compound & functional & remark & result \\
\hline
cubic CaO (100)/P-AuBr (001) & r²SCAN+rVV10 & - & work per unit area to separate the interface into two free surfaces 0.298 J/m²; shortest nearest-neighbor distance across the interface 3.04 angstrom; interface dipole potential step ΔV -0.291 eV \\
hexagonal Zr (10-10)/hexagonal Mg (10-10), lattice match 2 & r²SCAN+rVV10 & - & work per unit area to separate the interface into two free surfaces 2.29 J/m²; shortest nearest-neighbor distance across the interface 3.02 angstrom; contact potential 0.214 eV \\
hexagonal WC (10-10)/cubic PbTiO3 (100), lattice match 2 & r²SCAN+rVV10 & this method failed a lab check: work of separation & work per unit area to separate the interface into two free surfaces 1.04 J/m² \\
R-3c Ni3C(10-14) on P63/mmc Mg(0001) & r²SCAN+rVV10 & - & work per unit area to separate the interface into two free surfaces 2.77 J/m²; shortest nearest-neighbor distance across the interface 2.28 angstrom; contact potential 0.966 eV \\
fluorite-type NiSi2 (110)/rock-salt ThP (100) & r²SCAN+rVV10 & - & work per unit area to separate the interface into two free surfaces 1.68 J/m²; shortest nearest-neighbor distance across the interface 2.63 angstrom; contact potential 1.85 eV \\
L10 NbIr (100)/hexagonal Ru (10-11), lattice match 4 & r²SCAN+rVV10 & - & work per unit area to separate the interface into two free surfaces 4.93 J/m²; shortest nearest-neighbor distance across the interface 2.38 angstrom; contact potential -1.14 eV \\
Pm-3m ErMg(111) on R-3 In6WO12(0001) & r²SCAN+rVV10 & this method failed a lab check: work of separation & work per unit area to separate the interface into two free surfaces 3.04 J/m² \\
Fm-3m Al(111) on Pm-3m LuMg(110) & r²SCAN+rVV10 & - & work per unit area to separate the interface into two free surfaces 2.24 J/m²; shortest nearest-neighbor distance across the interface 2.73 angstrom; contact potential 0.186 eV \\
hexagonal SrAg5 (10-10)/tetragonal AlInP2 (001) [zincblende (100)], lattice match 2 & r²SCAN+rVV10 & this method failed a lab check: work of separation & work per unit area to separate the interface into two free surfaces 1.44 J/m² \\
P3121 Te(10-10) on C2/c SrSiO3(10-1) & r²SCAN+rVV10 & - & work per unit area to separate the interface into two free surfaces 0.279 J/m²; shortest nearest-neighbor distance across the interface 2.48 angstrom; interface dipole potential step ΔV 0.0986 eV \\
rhombohedral BaTiO3 (11-20)/cubic Ba2MgWO6 (110) & r²SCAN+rVV10 & - & work per unit area to separate the interface into two free surfaces 0.841 J/m²; shortest nearest-neighbor distance across the interface 2.56 angstrom; interface dipole potential step ΔV -0.206 eV \\
cubic Rb2TeCl6 (110)/rhombohedral CdCN2 (01-12) & r²SCAN+rVV10 & - & work per unit area to separate the interface into two free surfaces 0.282 J/m²; shortest nearest-neighbor distance across the interface 2.72 angstrom; interface dipole potential step ΔV -0.261 eV \\
orthorhombic PtGe2 (110)/bcc Nb (110) & r²SCAN+rVV10 & - & work per unit area to separate the interface into two free surfaces 3.51 J/m²; shortest nearest-neighbor distance across the interface 2.54 angstrom; contact potential -0.286 eV \\
trigonal Mg3Nb6O11 (11-20)/tetragonal CuGaS2 (110) & r²SCAN+rVV10 & - & work per unit area to separate the interface into two free surfaces 1.12 J/m²; shortest nearest-neighbor distance across the interface 1.88 angstrom; interface dipole potential step ΔV -1.80 eV \\
P63/mmc InSe(0001) on C2/m As2Te3(100) & r²SCAN+rVV10 & - & work per unit area to separate the interface into two free surfaces 0.180 J/m²; shortest nearest-neighbor distance across the interface 3.54 angstrom; interface dipole potential step ΔV 0.0494 eV \\
Fm-3m SrO(100) on Fm-3m LiCl(100) & r²SCAN+rVV10 & - & work per unit area to separate the interface into two free surfaces 0.719 J/m²; shortest nearest-neighbor distance across the interface 2.35 angstrom; interface dipole potential step ΔV -2.68 eV \\